Simulation summary

The C-F pair (Cᵢ–Fᵢ) in diamond cubic silicon [Fd3̄m] (net spin 1 μB at charge 0 and 0 μB at charge -1) was studied in HISS, where its mass-weighted displacement ΔQ between the charge states (0/-1) equals 0.86 amu^½ Å and its largest displacement of an atom between the charge states (0/-1) equals 0.06 Å.